compound  case  theory  remark  quadrupole coupling C_Q of ¹⁷O [MHz]
InGaZnO$_4$ (amorphous)  O atom (bonded to 1 Ga and 3 Zn; 3.10 Å from the defect) at interstitial H (charge +1; as a hydroxyl; nearest metals Zn at 2.5 Å, Zn at 2.5 Å, In at 2.6 Å, Zn at 2.7 Å and Ga at 3.1 Å)  HSE06 on r²SCAN geometries  such values missed their lab check; a learned potential made the glass; includes a lasting rearrangement of the glass  2.72